DFT results

1. oxygen vacancy in amorphous mixed In–Si oxide, metal ratio In:Si = 14:1, site-averaged: HISS + transition-state theory with r²SCAN prefactors (remark: a learned potential made the glass; not checked against measurements; leaves out hops that are too fast for the theory, which lowers the mean) log10 of the vacancy hop rate (s⁻¹), lowest-barrier hop, charge state +2, 100 °C 3.8, log10 of the vacancy hop rate (s⁻¹), lowest-barrier hop, charge state +2, 250 °C 6.4, log10 of the vacancy hop rate (s⁻¹), lowest-barrier hop, charge state +2, 400 °C 7.7
2. (0001) surface of α-quartz (SiO2) with 9.7 geminal silanol groups per nm², adsorbed atomic S, areal coverage of 0.70 per square nanometer: r²SCAN on r²SCAN+rVV10 geometries (remark: at best metastable, as a reacted form is lower) adsorption-induced vacuum level shift ΔE_vac (relative to the surface without adsorbate) 0.37 eV
3. Si0.5Ge0.5(001)/SiO2 interface with Si0.5Ge0.5 pseudomorphically strained to Si, Si dangling bond (backed by two Si and one Ge, a centre of the Pb family) near the interface, 0.9 Å into the Si0.5Ge0.5 from interface 1, total charge 0, reaction: Si-F + H2O → Si-OH + HF: r²SCAN+rVV10 + transition-state theory with a kT/h prefactor (remark: one path at one site in one model; not checked against measurements) log10 of the reverse-reaction rate per second with zero-point vibrational energy correction, 125 °C 2.0, log10 of the reverse-reaction rate per second with zero-point vibrational energy correction, 400 °C 6.7
4. adatom-bearing Ni(111), reaction NiCl2(py)* → NiCl2(py)(g) (py = pyridine) at the added Ni atom (originally bonded to 3 Ni), surface area of 1.30 nm² per cell: rev-vdW-DF2//r²SCAN+rVV10 (remark: not checked against measurements; a state may be metastable) desorption energy (E_des) of the etch product 3.67 eV